## rocksalt MgO, (001) film clamped to the lattice of VN, space group I4/mmm, pseudocubic axes a ≤ b, single domain at 0 K and fixed strain
DFT-LDA results
remark: not checked against measurements; r2SCAN+rVV10 misses the rise in permittivity seen in real (Be,Mg)O films
effective dielectric constant perpendicular to the film plane over a ±1 MV/cm field range: 13.1
induced out-of-plane polarisation at a field of 1 MV/cm: 1.07 μC cm⁻²
capacitive energy density at 1 MV/cm (E ⊥ film plane): 0.54 J/cm³

## Al/F co-substituted rutile TiO2 (1 Ti-site Al and 1 O-site F per 8 f.u.), lowest-energy config. found, (101) film strained to match IrO2, s.g. P1, ideal rutile axes, monodomain, 0 K, const. strain
r2SCAN+rVV10 with PBEsol's Born charges and ε∞ results
remark: this method missed its lab check; for one orientation of the dopants; undoped rutile TiO2 comes out much too soft
effective dielectric constant perpendicular to the film plane over a ±1 MV/cm field range: 94.1
induced OOP polarization at 1 MV/cm (dielectrically stiffer sense): 8.21 μC cm⁻²
stored energy density at an out-of-plane field of 1 MV/cm in the stiffer direction: 4.05 J/cm³

## Sc/Cl co-substituted rutile TiO2 (1 Ti-site Sc and 1 O-site Cl per 8 f.u.), single-domain Cm phase, lowest-energy configuration sampled, clamped at its stress-free lattice, 0 K, parent rutile axes ordered a ≤ b
DFT-LDA results
remark: the same calculation in r2SCAN+rVV10 missed its lab check; seems to include a switch that may be irreversible; the cell is polar, so this may be a frozen ferroelectric's response; undoped rutile TiO2 comes out much too soft
a-axis relative permittivity between −1 and +1 MV/cm: 113
ΔP_a at E = 1 MV/cm (stiffer polarity): 6.49 μC cm⁻²
energy-storage density W at E = 1 MV/cm (E ∥ a, stiffer sense): 3.00 J/cm³
electric-field-induced polarisation at 1 MV/cm along the softer of the ±a directions: 13.37 μC cm⁻²
energy stored per unit volume at 1 MV/cm along a, in the more easily polarised sense: 3.09 J/cm³

## (La + Ta)-doped rutile TiO2 (8-f.u. cell, Ti sites substituted with 1 La and 1 Ta), energetically most favorable arrangement found, no external stress, P1 space group, axes of the rutile parent cell with a ≤ b, single-domain fixed-cell response at 0 K
DFT-LDA results
remark: the same calculation in r2SCAN+rVV10 missed its lab check; the rutile cell is partly reconstructed; the cell is polar, so this may be a frozen ferroelectric's response; undoped rutile TiO2 comes out much too soft
differential permittivity along c averaged over fields from −1 to +1 MV/cm: 49.2
field-induced polarization at 1 MV/cm along c (stiffer field polarity): 4.14 μC cm⁻²
U_stored (1 MV/cm, E ∥ c, stiffer polarity): 2.04 J/cm³
ΔP_c at 1 MV/cm (E ∥ c, softer sense): 4.40 μC cm⁻²
stored energy density at 1 MV/cm along c (softer field polarity): 2.21 J/cm³

## perovskite SrTiO3:Mg,Ta (1 Mg_Ti + 2 Ta_Ti per 8 f.u.), most stable configuration found, fully relaxed, P1 symmetry, pseudocubic a ≤ b ≤ c, clamped single-domain values at 0 K
r2SCAN+rVV10 with PBEsol's Born charges and ε∞ results
remark: this method missed its lab check; seems to include a switch that may be irreversible; the cell is polar, so this may be a frozen ferroelectric's response; its symmetry isn't settled; omits the quantum motion that keeps real SrTiO3 non-polar
ε_r along b between E = −1 and +1 MV/cm: 151
P_ind along b (E = 1 MV/cm, stiffer sense): 10.38 μC cm⁻²
stored energy density ∫E dP from 0 to 1 MV/cm along b, on the stiffer side of the P–E curve: 4.02 J/cm³
induced polarisation along the b axis at 1 MV/cm (softer polarity): 16.15 μC cm⁻²
stored energy density at 1 MV/cm along the b axis for the softer field polarity: 4.00 J/cm³

## SrTiO3 (perovskite, 8 f.u. cell, 4 Ba in place of Sr), one quasi-random cell, (110) film at +2% biaxial strain, space group Cc, pseudocubic axes a ≤ b, single domain at 0 K and fixed strain
DFT-LDA results
remark: the same calculation in r2SCAN+rVV10 missed its lab check; for one orientation of the dopants; seems to include a switch that may be irreversible; the cell is polar, so this may be a frozen ferroelectric's response; omits the quantum motion that keeps real SrTiO3 non-polar
effective dielectric constant perpendicular to the film plane over a ±1 MV/cm field range: 256
induced out-of-plane polarisation at a field of 1 MV/cm: 22.58 μC cm⁻²
capacitive energy density at 1 MV/cm (E ⊥ film plane): 8.30 J/cm³

## Ruddlesden-Popper form of Sr3Ti2O7, (001) film at -2% biaxial strain, space group Ccce, the ideal Ruddlesden-Popper cell's axes a ≤ b, single domain at 0 K and fixed strain
DFT (PBEsol) results
remark: the same calculation in r2SCAN+rVV10 missed its lab check
effective dielectric constant perpendicular to the film plane over a ±1 MV/cm field range: 36.0
induced out-of-plane polarisation at a field of 1 MV/cm: 3.10 μC cm⁻²
capacitive energy density at 1 MV/cm (E ⊥ film plane): 1.55 J/cm³

## (100)-oriented TiO2/GeO2 superlattice in the rutile structure, 3/1 cation-layer stacking, stress-free P2/m structure, axes of ideal rutile, monodomain, clamped-cell response at 0 K
DFT (PBEsol) results
remark: the same calculation in r2SCAN+rVV10 missed its lab check; undoped rutile TiO2 comes out much too soft
cross-plane relative permittivity ε_r between applied fields of ±1 MV/cm: 55.9
electric-field-induced polarisation along the stacking direction at 1 MV/cm: 4.86 μC cm⁻²
W_st (1 MV/cm, E ⊥ layers): 2.41 J/cm³

## perovskite-type SrSnO3, monodomain Pnma phase, (001) film biaxially strained by +3%, pseudocubic setting with a ≤ b, fixed-strain response at 0 K
DFT (PBEsol) results
remark: not checked against measurements
effective dielectric constant perpendicular to the film plane over a ±1 MV/cm field range: 16.9
induced out-of-plane polarisation at a field of 1 MV/cm: 1.41 μC cm⁻²
capacitive energy density at 1 MV/cm (E ⊥ film plane): 0.70 J/cm³

## TiO2 in the rutile structure with Sc on 2 of the Ti sites and 1 O site left vacant in 8 formula units, lowest-energy config. found, (101) film strained to match MoO2, s.g. P1, ideal rutile axes, monodomain, 0 K, const. strain
r2SCAN+rVV10 with PBEsol's Born charges and ε∞ results
remark: this method missed its lab check; undoped rutile TiO2 comes out much too soft
effective dielectric constant perpendicular to the film plane over a ±1 MV/cm field range: 37.4
induced OOP polarization at 1 MV/cm (dielectrically stiffer sense): 3.21 μC cm⁻²
stored energy density at an out-of-plane field of 1 MV/cm in the stiffer direction: 1.59 J/cm³

## TiO2 in the rutile structure with Ga on 2 of the Ti sites and 1 O site left vacant in 8 formula units, coherent (110) epitaxy on MoO2, most stable of the configurations tested, P1, ideal rutile setting with a ≤ b, single-domain state at 0 K, strain held fixed
r2SCAN+rVV10 with PBEsol's Born charges and ε∞ results
remark: this method missed its lab check; for one orientation of the dopants; the cell is polar, so this may be a frozen ferroelectric's response; undoped rutile TiO2 comes out much too soft
effective dielectric constant perpendicular to the film plane over a ±1 MV/cm field range: 37.4
induced OOP polarization at 1 MV/cm (dielectrically stiffer sense): 3.15 μC cm⁻²
stored energy density at an out-of-plane field of 1 MV/cm in the stiffer direction: 1.56 J/cm³

## neodymium- and tantalum-doped TiO2 anatase (1 Nd and 1 Ta in place of titanium in 8 formula units), minimum-energy configuration among those examined, no residual stress, sp. gr. P1, anatase parent-cell axes (a ≤ b), monodomain at constant strain and 0 K
DFT-LDA results
remark: the same calculation in r2SCAN+rVV10 missed its lab check; the cell is polar, so this may be a frozen ferroelectric's response
a-axis relative permittivity between −1 and +1 MV/cm: 41.2
ΔP_a at E = 1 MV/cm (stiffer polarity): 3.45 μC cm⁻²
energy-storage density W at E = 1 MV/cm (E ∥ a, stiffer sense): 1.71 J/cm³
electric-field-induced polarisation at 1 MV/cm along the softer of the ±a directions: 3.66 μC cm⁻²
energy stored per unit volume at 1 MV/cm along a, in the more easily polarised sense: 1.84 J/cm³

## TiO2 in the rutile structure with Zn on 1 of the Ti sites and 1 O site left vacant in 12 formula units, lowest arrangement found, stress-free, space group Pm, the ideal rutile cell's axes a ≤ b, single domain at 0 K and fixed strain
DFT-LDA results
remark: the same calculation in r2SCAN+rVV10 missed its lab check; the cell is polar, so this may be a frozen ferroelectric's response; undoped rutile TiO2 comes out much too soft
differential permittivity along c averaged over fields from −1 to +1 MV/cm: 189
field-induced polarization at 1 MV/cm along c (stiffer field polarity): 13.66 μC cm⁻²
U_stored (1 MV/cm, E ∥ c, stiffer polarity): 5.64 J/cm³
ΔP_c at 1 MV/cm (E ∥ c, softer sense): 19.57 μC cm⁻²
stored energy density at 1 MV/cm along c (softer field polarity): 8.45 J/cm³

## a (100) superlattice of rutile TiO2 and HfO2, 3 and 1 cation planes in turn, stress-free, space group P2, the ideal rutile cell's axes, single domain at 0 K and fixed strain
DFT (PBEsol) results
remark: the same calculation in r2SCAN+rVV10 missed its lab check; the cell is polar, so this may be a frozen ferroelectric's response; undoped rutile TiO2 comes out much too soft
cross-plane relative permittivity ε_r between applied fields of ±1 MV/cm: 63.4
electric-field-induced polarisation along the stacking direction at 1 MV/cm: 5.52 μC cm⁻²
W_st (1 MV/cm, E ⊥ layers): 2.73 J/cm³

## anatase cell of 16 TiO2 units in which bismuth replaces 2 of the titanium atoms and 1 oxygen atom is missing, lowest-energy arrangement identified, zero stress, space group P-1, ideal anatase setting with a ≤ b, monodomain, clamped (constant-strain) response at 0 K
DFT-LDA results
remark: the same calculation in r2SCAN+rVV10 missed its lab check; the anatase cell is partly reconstructed
ε_r along b between E = −1 and +1 MV/cm: 55.4
b-axis polarization induced by an electric field of 1 MV/cm: 4.82 μC cm⁻²
stored energy density at 1 MV/cm along the b axis: 2.64 J/cm³

## (La, Sc) co-substituted perovskite SrTiO3 (1 La on Sr sites and 1 Sc on Ti sites per 8 formula units), one quasi-random cell, stress-free, space group R3, pseudocubic axes a ≤ b ≤ c, single domain at 0 K and fixed strain
r2SCAN+rVV10 with PBEsol's Born charges and ε∞ results
remark: this method missed its lab check; seems to include a switch that may be irreversible; the cell is polar, so this may be a frozen ferroelectric's response; omits the quantum motion that keeps real SrTiO3 non-polar
differential permittivity along c averaged over fields from −1 to +1 MV/cm: 215
field-induced polarization at 1 MV/cm along c (stiffer field polarity): 7.45 μC cm⁻²
U_stored (1 MV/cm, E ∥ c, stiffer polarity): 3.31 J/cm³
ΔP_c at 1 MV/cm (E ∥ c, softer sense): 30.49 μC cm⁻²
stored energy density at 1 MV/cm along c (softer field polarity): 7.03 J/cm³